DFT results

C22H34N2Ni2O20 [P-1] / r²SCAN+rVV10 / elastic constant (C11): 26.7 GPa / elastic constant (C12): 26.0 GPa / elastic constant (C13): 17.2 GPa / elastic constant (C22): 102 GPa / elastic constant (C23): 33.5 GPa / elastic constant (C33): 69.0 GPa
SrS3 [Aea2] / r²SCAN+rVV10 (remark: elastically unstable) / elastic constant (C11): 48.3 GPa / elastic constant (C12): 33.0 GPa / elastic constant (C13): 20.9 GPa / elastic constant (C22): 65.5 GPa / elastic constant (C23): 32.0 GPa / elastic constant (C33): 56.2 GPa
Zr3NiO (zirconium nickel oxide) [Cmcm] / r²SCAN / elastic constant (C11): 287 GPa / elastic constant (C12): 114 GPa / elastic constant (C13): 102 GPa / elastic constant (C22): 260 GPa / elastic constant (C23): 99.7 GPa / elastic constant (C33): 281 GPa
Ca2HfTiO6 (calcium hafnium titanium oxide) [P21/c] / r²SCAN / elastic constant (C11): 298 GPa / elastic constant (C12): 131 GPa / elastic constant (C13): 100 GPa / elastic constant (C22): 324 GPa / elastic constant (C23): 102 GPa / elastic constant (C33): 331 GPa